* ordered Zr0.25Ti0.75Sb0.5P0.5 (space group P3m1), neutral antisite titanium on the antimony sublattice (TiSb) (next to 6 Ti), pure-element reservoirs, 32-atom supercell: optB88-vdW (remark: doubtful: it includes the strain energy of another functional's geometry) formation energy E_f 3.40 eV
* ordered In0.75Al0.25N (space group Pmn2_1), neutral nitrogen vacancy (VN) (site 2 of 4), pure-element reservoirs, 32-atom supercell: r2SCAN formation energy E_f 2.66 eV
* Zr5S2 (zirconium sulfide) (space group P-1), neutral zirconium vacancy (VZr) (3-fold site), 28-atom supercell, S-rich conditions: r2SCAN formation energy E_f 0.90 eV
* In3N2As (space group Cm), neutral indium vacancy (VIn) (site 4 of 6), pure-element reservoirs, 36-atom supercell: PET-OMAD-S (machine-learned potential) formation energy E_f 4.48 eV
* LaAu6 intermetallic (space group C2/c), neutral gold vacancy (VAu) (site 1 of 3), 28-atom supercell, Au-rich conditions: BEEF-vdW (remark: doubtful: it includes the strain energy of another functional's geometry) formation energy E_f 0.30 eV
* ordered In0.5Ga0.5As (space group Pmc2_1), neutral arsenic vacancy (VAs) (site 2 of 2), pure-element reservoirs, 32-atom supercell: HSE06 (remark: doubtful: it includes the strain energy of another functional's geometry) formation energy E_f 3.02 eV
* Ag3Zn4Al2 (space group C2/m), neutral Ag vacancy (next to 2 Ag, 4 Al and 6 Zn), 36-atom cell, from the pure elements: HSE06 (remark: doubtful: it includes the strain energy of another functional's geometry) formation energy E_f 0.54 eV
* Y6AlSb2 (yttrium aluminum antimonide) (space group P-62m), neutral antisite aluminum on the antimony sublattice (AlSb), pure-element reservoirs, 27-atom supercell: PBEsol formation energy E_f 1.89 eV
* RhAg8 intermetallic (space group I4/mmm), neutral silver vacancy (VAg) (next to 11 Ag and 1 Rh), 27-atom supercell, Rh-rich conditions: r2SCAN+D3(BJ)-ATM (remark: doubtful: it includes the strain energy of another functional's geometry) formation energy E_f 1.27 eV
* Ta3Sn intermetallic (space group P4/mmm), neutral antisite tantalum on the tin sublattice (TaSn), 32-atom supercell, Ta-rich conditions: PET-OMAD-S (machine-learned potential) formation energy E_f 0.27 eV
* Ca2Cu3Ge (calcium copper germanide) (space group P6_3/mmc), neutral germanium vacancy (VGe), pure-element reservoirs, 36-atom supercell: PET-OMat-S (machine-learned potential) formation energy E_f 2.09 eV
* Ru3CuAl6 intermetallic (space group Amm2), neutral aluminum vacancy (VAl) (site 2 of 6), pure-element reservoirs, 30-atom supercell: MACE-MPA-0 (machine-learned potential) formation energy E_f 1.51 eV